Computed values

[derived from the RPA on the spins' coupling (on r2SCAN+U's orbitals)] CoMoO6Te in P2_12_12: RPA energy of the ferromagnetic state relative to the most stable antiparallel order = 10 meV per magnetic atom